Calculated properties

compound; symmetry; functional; remark; energy of mixing from MgLaCuP2 and MgLaCuAs2 in the P3m1 structure [meV/atom]
MgLaCuAsP; Cm, #8; AM05; doubtful: it includes the strain energy of another functional's geometry; 4.454
Mg3La3Cu3As2P4; Cm; AM05; doubtful: it includes the strain energy of another functional's geometry; 1.847